- low-density a-InGaZnO₄ model with ρ = 4.75 g·cm⁻³, O atom (neighbours Ga at 1.83 Å (which has 4 O), Zn at 1.94 Å (4 O), In at 2.08 Å (4 O)), defect-free, quenched sample 4, 1 eV broadening, energy scale calibrated to ZnO's measured peak: r²SCAN with a full core hole (remark: not checked against measurements; a learned potential made the glass) σ_peak (O K-edge absorption, 1st of 3 peaks) 1.04 Mb, absolute height of the 2nd of 3 peaks in the oxygen K-edge absorption spectrum 0.76 Mb, O K-edge absorption cross section at the 3rd of 3 peaks 0.42 Mb